DFT results

β-Si3N4, Si-site As (As_Si), 1E20 defects/cm3 of charge -3, As shifted off its lattice site (interstitial-like, adjacent vacancy), no phonon scattering by carriers, direction-averaged | r²SCAN + T-matrix and Boltzmann transport (remark: this method missed its lab check on dopants that give free carriers; the defect's scattering is probably a little low; this method makes the pure crystal's conductivity far too high) | added thermal resistivity at 300 K: 11 m K/kW